First-principles data

At the r²SCAN level, MnGe$_{4}$S$_{5}$ [#79] (remark: not the ground state) shows a hole mass (harmonic mean over directions) of 0.430 m_e, an elastic constant C11 of 69.59 GPa, an elastic constant C12 of 3.50 GPa, an elastic constant C13 of -6.33 GPa, an elastic constant C33 of 75.95 GPa and an elastic constant C44 of -33.28 GPa.
At the GFN1-xTB (tight binding) level, h-boron nitride (uniaxial [1$\bar{1}$00] strain of -2.4%) (remark: doubtful) shows a hole mass (harmonic mean over directions) of 1.233 m_e.